Simulation summary

compound  space group  functional  result
ZrTi3GaAl3  Pm  PBE  mean distance from Ti to its 12 nearest neighbours 2.867 Å; mean distance from Zr to its 12 nearest neighbours 2.925 Å
orthorhombic MgTiB4  Immm  PBE  mean distance from Ti to its 12 nearest neighbours 2.427 Å
monoclinic TiNb2Co4Al5  Pm  PBEsol  mean distance from Ti to its 12 nearest neighbours 2.671 Å; mean distance from Nb to its 12 nearest neighbours 2.686 Å
orthorhombic TiNbAl6  Cmmm  PBEsol  mean distance from Ti to its 12 nearest neighbours 2.812 Å
monoclinic Zr2Ti2GaAl3  P2/m  PBE  mean distance from Ti to its 12 nearest neighbours 2.928 Å; mean distance from Zr to its 12 nearest neighbours 2.928 Å